compound	system	functional	remark	result
pristine TiN(100)	reaction Ru(EtCp)(dmpd) → Ru(EtCp)* + dmpd* (Ru(EtCp)(dmpd) = (2,4-dimethylpentadienyl)(ethylcyclopentadienyl)ruthenium) at a full inhibitor layer of butanal (bound by butanal → C4H7O* + ½ H2; 5.6 per nm²), 1.78 nm² cell, gas at 10 Pa	transition-state theory on rev-vdW-DF2//r2SCAN+rVV10	not checked against measurements; a surface atom is drawn up, over an unknown barrier; from a constrained structure, not a true saddle; the final products' energy is unknown; the inhibitors move aside, over an unknown barrier; with estimated vibrations	log₁₀ of the net reaction rate per surface site (s⁻¹) at 150 °C, side reactions ignored -90.5; log₁₀ of the net reaction rate per surface site (s⁻¹) at 250 °C, side reactions ignored -73.5; log₁₀ of the net reaction rate per surface site (s⁻¹) at 350 °C, side reactions ignored -61.9
a-Al2O3 (7.2 OH/nm²)	reaction O-H* + Hf(NMe2)4 → O-Hf(NMe2)3* + HNMe2 (Hf(NMe2)4 = tetrakis(dimethylamido)hafnium) at a full inhibitor layer of (dimethylamino)trimethylsilane (bound by SiMe3(NMe2) + H* → SiC3H9* + C2H7N; 2.7 per nm²), 1.11 nm² cell, gas at 10 Pa	transition-state theory on optB88-vdW//r2SCAN+rVV10	not checked against measurements; one patch of a glass that a learned potential made; the slab has a lower form; with estimated vibrations	log₁₀ of the net reaction rate per surface site (s⁻¹) at 150 °C, side reactions ignored -16.4; log₁₀ of the net reaction rate per surface site (s⁻¹) at 250 °C, side reactions ignored -14.3; log₁₀ of the net reaction rate per surface site (s⁻¹) at 350 °C, side reactions ignored -12.9
bare Ru(0001) surface	reaction Ru(EtCp)(NC4H4) → C11H12NRu* + H* (by C-H scission; Ru(EtCp)(NC4H4) = (ethylcyclopentadienyl)(pyrrolyl)ruthenium) at a full inhibitor layer of butanethiol (bound by BuSH → C4H9S* + ½ H2; 5.7 per nm²), less one molecule per cell,, 1.57 nm² cell, gas at 10 Pa	transition-state theory on optB88-vdW//r2SCAN+rVV10	not checked against measurements; an unconfirmed saddle; assumes that the H is carried off; with estimated vibrations	log₁₀ of the net reaction rate per surface site (s⁻¹) at 150 °C, side reactions ignored -7.0; log₁₀ of the net reaction rate per surface site (s⁻¹) at 250 °C, side reactions ignored -6.0; log₁₀ of the net reaction rate per surface site (s⁻¹) at 350 °C, side reactions ignored -5.2
Si(110), with one H on each top Si atom	reaction Si-H* + PCl3 → Si-Cl* + PHCl2, 1.25 nm² cell, gas at 10 Pa	transition-state theory on optB88-vdW//r2SCAN+rVV10	r2SCAN+rVV10 missed its lab check on sticking probabilities	log₁₀ of the net reaction rate per surface site (s⁻¹) at 150 °C, side reactions ignored -17.5; log₁₀ of the net reaction rate per surface site (s⁻¹) at 250 °C, side reactions ignored -14.1; log₁₀ of the net reaction rate per surface site (s⁻¹) at 350 °C, side reactions ignored -11.8; log₁₀ of the net reaction rate per surface site (s⁻¹) at 450 °C, side reactions ignored -10.1
bare Mo(110) surface	reaction MoOCl4 → MoOCl3* + Cl* at a full inhibitor layer of acetic acid (bound by AcOH → C2H3O* + O* + ½ H2; 3.9 per nm²), less one molecule per cell,, 1.54 nm² cell, gas at 10 Pa	transition-state theory on optB88-vdW//r2SCAN+rVV10	not checked against measurements; from a constrained structure, not a true saddle; the product can fall back, so it assumes a further step that takes 1 s; with estimated vibrations	log₁₀ of the net reaction rate per surface site (s⁻¹) at 250 °C, side reactions ignored 3.7; log₁₀ of the net reaction rate per surface site (s⁻¹) at 400 °C, side reactions ignored 3.0; log₁₀ of the net reaction rate per surface site (s⁻¹) at 550 °C, side reactions ignored 2.4
amorphous Si3N4 film surface with NH2 and NH site densities of 4.3 and 4.3 nm⁻², respectively	reaction MoOF4 → MoOF3* + F*, 1.16 nm² cell, gas at 10 Pa	transition-state theory on rev-vdW-DF2//r2SCAN+rVV10	this method missed its lab check on sticking probabilities; an electron probably moves on adsorption; its edge-sharing tetrahedra may be unusually reactive; one patch of a glass that a learned potential made; other bonds change too; the product can fall back, so it assumes a further step that takes 1 s; the slab has a lower form; with estimated vibrations	log₁₀ of the net reaction rate per surface site (s⁻¹) at 150 °C, side reactions ignored 0.2; log₁₀ of the net reaction rate per surface site (s⁻¹) at 250 °C, side reactions ignored 1.4; log₁₀ of the net reaction rate per surface site (s⁻¹) at 350 °C, side reactions ignored 1.0; log₁₀ of the net reaction rate per surface site (s⁻¹) at 450 °C, side reactions ignored -0.6
AlN(0001) with a mixed 3:1 NH2:NH3 termination, one group on every top Al atom	reaction N-H* + Hf(OiPr)4 → N-Hf(OiPr)3* + iPrOH (Hf(OiPr)4 = tetraisopropoxohafnium), 1.00 nm² cell, gas at 10 Pa	transition-state theory on rev-vdW-DF2//r2SCAN+rVV10	this method missed its lab check on sticking probabilities; a lower path may exist; crowded by its periodic images; the polar slab has an unscreened field	log₁₀ of the net reaction rate per surface site (s⁻¹) at 150 °C, side reactions ignored -4.5; log₁₀ of the net reaction rate per surface site (s⁻¹) at 250 °C, side reactions ignored -4.8; log₁₀ of the net reaction rate per surface site (s⁻¹) at 350 °C, side reactions ignored -4.9; log₁₀ of the net reaction rate per surface site (s⁻¹) at 450 °C, side reactions ignored -5.0
amorphous Ta2O5 with 4.7 OH per nm²	reaction [C4H9S]* + MoCl5 → Cl* + [C4H9S]MoCl4 at a full inhibitor layer of butanethiol (bound by BuSH + OH* → C4H9S* + H2O; 3.1 per nm²), 1.27 nm² cell, gas at 10 Pa	transition-state theory on HSE06-D3(BJ)//r2SCAN+rVV10	not checked against measurements; a higher saddle may lie on the way; from a constrained structure, not a true saddle; in the adsorbed product the ligand only bridges to the surface; one patch of a glass that a learned potential made; other bonds change too; the products lie above the transition state; the separated products may be too high; the slab has a lower form; with estimated vibrations	log₁₀ of the net reaction rate per surface site (s⁻¹) at 250 °C, side reactions ignored 4.1; log₁₀ of the net reaction rate per surface site (s⁻¹) at 400 °C, side reactions ignored 4.1; log₁₀ of the net reaction rate per surface site (s⁻¹) at 550 °C, side reactions ignored 4.0
(101)-oriented α-cristobalite SiO2 with surface Si–H species at an areal density of 4.9 nm⁻²	reaction Si-H* + MoOCl4 → Si-(MoOCl4·H)*, 1.63 nm² cell, gas at 10 Pa	transition-state theory on ωB97M-V//r2SCAN+rVV10	r2SCAN+rVV10 missed its lab check on sticking probabilities; the product can fall back, so it assumes a further step that takes 1 s; with estimated vibrations	log₁₀ of the net reaction rate per surface site (s⁻¹) at 150 °C, side reactions ignored -13.2; log₁₀ of the net reaction rate per surface site (s⁻¹) at 250 °C, side reactions ignored -10.9; log₁₀ of the net reaction rate per surface site (s⁻¹) at 350 °C, side reactions ignored -9.3; log₁₀ of the net reaction rate per surface site (s⁻¹) at 450 °C, side reactions ignored -9.1
bare Cu(111)	reaction PhPO3H2 → C6H6O3P* + H* (by C-H scission; PhPO3H2 = phenylphosphonic acid), 0.88 nm² cell, gas at 10 Pa	transition-state theory on r2SCAN+rVV10	this method missed its lab check on sticking probabilities; assumes that the H is carried off; with estimated vibrations	log₁₀ of the net reaction rate per surface site (s⁻¹) at 150 °C, side reactions ignored -4.8; log₁₀ of the net reaction rate per surface site (s⁻¹) at 250 °C, side reactions ignored -2.0; log₁₀ of the net reaction rate per surface site (s⁻¹) at 350 °C, side reactions ignored -1.7; log₁₀ of the net reaction rate per surface site (s⁻¹) at 450 °C, side reactions ignored -1.6
amorphous WO3 surface bearing 4.1 OH groups per square nanometer, a model of the native oxide on W metal	reaction Hf(NMe2)4 → Hf(NMe2)3* + NMe2* (Hf(NMe2)4 = tetrakis(dimethylamido)hafnium), 1.46 nm² cell, gas at 10 Pa	transition-state theory on optB88-vdW//r2SCAN+rVV10	r2SCAN+rVV10 missed its lab check on sticking probabilities; a lower path may exist; one patch of a glass that a learned potential made; the product can fall back, so it assumes a further step that takes 1 s; with estimated vibrations	log₁₀ of the net reaction rate per surface site (s⁻¹) at 150 °C, side reactions ignored -0.6; log₁₀ of the net reaction rate per surface site (s⁻¹) at 250 °C, side reactions ignored -0.8; log₁₀ of the net reaction rate per surface site (s⁻¹) at 350 °C, side reactions ignored -3.1; log₁₀ of the net reaction rate per surface site (s⁻¹) at 450 °C, side reactions ignored -5.3
amorphous TiO2 with 4.1 OH per nm²	reaction [C5H7O2]* + HfCl4 → Cl* + [C5H7O2]HfCl3* at a full inhibitor layer of acetylacetone (enol) (bound by Hacac + OH* → C5H7O2* + H2O; 2.0 per nm²), 1.46 nm² cell, gas at 10 Pa	transition-state theory on optB88-vdW//r2SCAN+rVV10	not checked against measurements; a higher saddle may lie on the way; one patch of a glass that a learned potential made; the product can fall back, so it assumes a further step that takes 1 s; with estimated vibrations	log₁₀ of the net reaction rate per surface site (s⁻¹) at 150 °C, side reactions ignored -10.0; log₁₀ of the net reaction rate per surface site (s⁻¹) at 250 °C, side reactions ignored -8.1; log₁₀ of the net reaction rate per surface site (s⁻¹) at 350 °C, side reactions ignored -6.8
amorphous HfO2 with 6.7 OH per nm²	reaction [C6H5S]* + HfCl4 → Cl* + [C6H5S]HfCl3 at a full inhibitor layer of benzenethiol (bound by PhSH + OH* → C6H5S* + H2O; 4.2 per nm²), 1.19 nm² cell, gas at 10 Pa	transition-state theory on ωB97M-V//r2SCAN+rVV10	not checked against measurements; in the adsorbed product the ligand only bridges to the surface; one patch of a glass that a learned potential made; other bonds change too; with estimated vibrations	log₁₀ of the net reaction rate per surface site (s⁻¹) at 150 °C, side reactions ignored -1.6; log₁₀ of the net reaction rate per surface site (s⁻¹) at 250 °C, side reactions ignored -1.5; log₁₀ of the net reaction rate per surface site (s⁻¹) at 350 °C, side reactions ignored -1.5
bare W(110) surface	reaction [S]* + HfCp2Cl2 → Cl* + [S]Hf(C5H5)2Cl* (HfCp2Cl2 = dichlorobis(cyclopentadienyl)hafnium) at a full inhibitor layer of butanethiol (bound by BuSH → C4H9* + S* + ½ H2; 2.7 per nm²), 1.48 nm² cell, gas at 10 Pa	transition-state theory on rev-vdW-DF2//r2SCAN+rVV10	not checked against measurements; from a constrained structure, not a true saddle; the product can fall back, so it assumes a further step that takes 1 s; the separated products may be too high; with estimated vibrations	log₁₀ of the net reaction rate per surface site (s⁻¹) at 150 °C, side reactions ignored -17.5; log₁₀ of the net reaction rate per surface site (s⁻¹) at 250 °C, side reactions ignored -17.0; log₁₀ of the net reaction rate per surface site (s⁻¹) at 350 °C, side reactions ignored -16.7